First-principles data

formula	space group	method	shear sound speed (polycrystalline) [km/s]	θ$_{D}$^el [K]
Be$_{2}$HgSe$_{4}$Zn	Cm	PBEsol	2.240	270.3